Computed values

Within HSE06 hybrid DFT, CdScTlF6 in P312, No. 149 (on the lattice of CsScCdF6) is found to have a calculated bandgap of 6.38 eV.
A15 SnV3 (-0.5% biaxial strain in the (001) plane) was studied in DFT (PBEsol) (remark: without LO-TO splitting), where its highest Γ-point phonon frequency equals 267 cm-1.
LaLiSTe in P3m1, No. 156 was studied in HSE06 hybrid DFT, where its average volume per atom equals 29.4 Å³ per atom.
CaAg4P2 in Cmmm (at 10 GPa) was studied in r2SCAN meta-GGA, where its average volume per atom equals 16.8 Å³ per atom.
Ni2AuIn in P4/mmm (on the lattice of Pd2AuIn) was studied in LAK (remark: doubtful), where its mean carrier speed at the Fermi energy equals 3.776 10⁵ m/s.
Within DFT (PBEsol), CdLaIn4 in P4/mmm, No. 123 is found to have an average volume per atom of 25.6 Å³ per atom.
RhTa in P4/nmm, No. 129 was studied in DFT (PBEsol) (remark: without LO-TO splitting), where its highest Γ-point phonon frequency equals 198 cm-1.
Nb2Cd2S7 in C2/m, No. 12 was studied in PET-OMat-S (machine-learned potential), where its average volume per atom equals 27.4 Å³ per atom.
Within DFT-LDA, ordered Ga0.2Al0.8P in I-4, No. 82 (+1.6% biaxial strain in the (001) plane, other dimensions held) is found to have a calculated smallest direct gap of 2.059 eV.
Within PET-MAD-S 1.6 (machine-learned potential), V4ScZr3Ge4 in I4mm, No. 107 (remark: without LO-TO splitting) is found to have a highest Γ-point phonon frequency of 295 cm-1.
Within vdW-DF2, half-Heusler HfIrSb in F-43m is found to have a lowest optical-branch frequency at the BZ center (negative for an imaginary mode) of 138.4 cm-1.
Within r²SCAN+SOC, HfPt2 in I4/mmm is found to have a density of states within about 0.2 eV of the Fermi energy of 0.598 states/eV per atom and a mean carrier speed at the Fermi energy of 3.777 10⁵ m/s.
AuCsSe3 in C2/c, No. 15 (+3.6% shear strain between [001] and [010]) was studied in DFT (PBEsol), where its lowest optical-branch frequency at the BZ center (negative for an imaginary mode) equals 22.57 cm-1.
Sb2S2Se in R-3m (at 3 GPa) was studied in SevenNet-0+D3(BJ) (machine-learned potential), where its average volume per atom equals 22.7 Å³ per atom.
CuTi2ZrN in P4/mmm, No. 123 was studied in r2SCAN meta-GGA, where its lowest optical-branch frequency at the BZ center (negative for an imaginary mode) equals 102.7 cm-1.
Within DFT (PBEsol), FeLiF4 in Cmmm, No. 65 (+0.8% uniaxial strain along [100]) is found to have an average volume per atom of 11.0 Å³ per atom.